According to DFT (r2SCAN), Sr2RhIr3Sn4 (P-4m2) has an interband ε2 (3 eV) of 7.5 and an interband ε2 (5 eV) of 5.7.
At the DFT (r2SCAN) level, BaPt2Sn2 (P21/m) shows an interband ε2 (3 eV) of 6.6 and an interband ε2 (5 eV) of 6.9.